First-principles data

formula  symmetry  case  method  remark  result
As2SnSe5  P1  on the lattice of Sb2SnSe5  HSE06+D3(BJ)  -  computed energy band gap 1.68 eV
TiZr5  C2/m  -  HISS  doubtful: it relaxed to a cell whose proportions differ from the given one's by over 8%  softest optical mode frequency at q = 0 (negative if unstable) -125.8 cm⁻¹